Compound  Case  Functional  Remark  Defect effective U parameter centered on charge state +1 [eV]  Defect effective U parameter centered on charge state 0 [eV]  Defect effective U parameter centered on charge state -1 [eV]
C vacancy near the SiO<sub>2</sub>/4H-SiC(1-100) interface  distance to interface 2: 3.8 Å, within 4H-SiC, site coordination: 4 Si  r2SCAN  one site in one model; the same calculation in HSE06 missed its lab check  0.27  1.01  0.06